YbRu2Ge2 in No. 139 / r²SCAN / DOS near E_F (about ±0.4 eV): 3.004 states/eV per atom
ScTaCr4 in No. 216, Mo atom occupying a Ta lattice site, Mo doping level: 25% / GGA-PBEsol / DOS near E_F (about ±0.4 eV): 0.639 states/eV per atom
Mg12PtIn3 in No. 123 / r2SCAN+D3(BJ)+SOC / DOS near E_F (about ±0.4 eV): 0.392 states/eV per atom
PdNF in P-1, S substituting for F, 1 in 12 / optPBE-vdW / DOS near E_F (about ±0.4 eV): 0.286 states/eV per atom
WNi7 in P-6m2 / HSE06 (remark: doubtful: the average over energy may be far from the value at the Fermi level itself, and can even change the other way) / DOS near E_F (about ±0.4 eV): 0.567 states/eV per atom
IrAl3 in No. 194, As atom occupying an Ir lattice site, As doping level: 25% / HSE06 / DOS near E_F (about ±0.4 eV): 0.188 states/eV per atom
Ba2AuGa3Al4 in P-4m2, neutral Al-on-Ga antisite (5-fold site), 30-atom cell / HISS / DOS near E_F (about ±0.4 eV): 0.286 states/eV per atom
Mg3IrZn8 in No. 156, neutral antisite Zn on the Mg sublattice (next to 3 Ir, 1 Mg and 12 Zn), calculated in a cell of 36 atoms / optPBE-vdW / DOS near E_F (about ±0.4 eV): 0.264 states/eV per atom
La2Nb2O5S2 in No. 139 / HSE06 / DOS near E_F (about ±0.4 eV): 0.318 states/eV per atom
Pd5Al2 in C2/c, Pt substituting for Pd (12-fold site), 1 in 20 / r²SCAN / DOS near E_F (about ±0.4 eV): 0.344 states/eV per atom
Ti5Ge3 in No. 193 / TM / DOS near E_F (about ±0.4 eV): 0.727 states/eV per atom
Sc3Ni4Ge2Si2 in Immm / HSE12 / DOS near E_F (about ±0.4 eV): 0.250 states/eV per atom
Sc5Si3 in No. 193, Nb atom occupying a Sc lattice site (8-fold site), 1/30 substitution / SOGGA / DOS near E_F (about ±0.4 eV): 0.720 states/eV per atom
CeIrAlH2 in P63/mmc, F substituting for H, 1 in 12 / r²SCAN / DOS near E_F (about ±0.4 eV): 0.892 states/eV per atom / spin polarization around the Fermi energy: 50.68 % / largest on-site spin moment: 0.950 μB
YRh4B4 in No. 137, S atom occupying a B lattice site, 1/16 substitution / GGA-PBEsol / DOS near E_F (about ±0.4 eV): 0.381 states/eV per atom
La2ScPt4Ga3 in P-4m2, neutral C interstitial, 30-atom cell / HISS / DOS near E_F (about ±0.4 eV): 0.434 states/eV per atom
CsSmS2 in No. 194 / TM / DOS near E_F (about ±0.4 eV): 1.000 states/eV per atom / spin polarization around the Fermi energy: 99.33 % / largest on-site spin moment: 5.060 μB
Rh4Co5 in No. 139 / GGA-PBEsol / DOS near E_F (about ±0.4 eV): 1.494 states/eV per atom / spin polarization around the Fermi energy: -13.20 % / largest on-site spin moment: 1.638 μB
ScZrTi2P2 in No. 107, neutral P monovacancy (next to 4 Sc, 4 Ti and 1 Zr), calculated in a cell of 30 atoms / r²SCAN / DOS near E_F (about ±0.4 eV): 0.723 states/eV per atom
Ca3ZnAl3Ge2 in No. 189, neutral Ca monovacancy, calculated in a cell of 27 atoms / HSE12s+SOC / DOS near E_F (about ±0.4 eV): 0.214 states/eV per atom
W2Cr2CN3 in No. 187, Si atom occupying a C lattice site, 1/4 substitution / HSE06 / DOS near E_F (about ±0.4 eV): 0.318 states/eV per atom
Pd5Al3 in Pbam, Cd substituting for Pd (next to 6 Al and 7 Pd), 10% Cd / HSE06 / DOS near E_F (about ±0.4 eV): 0.280 states/eV per atom
Sc5Se4 in No. 87, P atom occupying a Se lattice site, 1/12 substitution / r2SCAN+SOC / DOS near E_F (about ±0.4 eV): 0.795 states/eV per atom
TiPd4Al3 in R-3m / r2SCAN+SOC / DOS near E_F (about ±0.4 eV): 0.487 states/eV per atom